interstitial H in amorphous In-Ga-Zn oxide (In:Ga:Zn = 1:1:2), charge -1, with H bonded to Zn at 1.53 Å, In at 1.97 Å, and 2.52 Å from the nearest O; r²SCAN (remark: a learned potential made the glass; this method's wavenumbers just missed their lab check); highest hydrogen mode frequency, harmonic: 2007 cm-1; Bader charge of the hydrogen atom: -0.41 e
a shorted capacitor of wurtzite Al0.67Sc0.33N (0001) between N-ended WN(0001) electrodes, 8 cation planes thick, ordered alloy with zigzag chains of the rarer cation, NiAs-type WN strained to fit the film, abrupt single-domain model; r2SCAN+rVV10 (remark: not checked against measurements); mean out-of-plane polar cation–anion displacement δ_z in the bulk crystal: 0.50 Å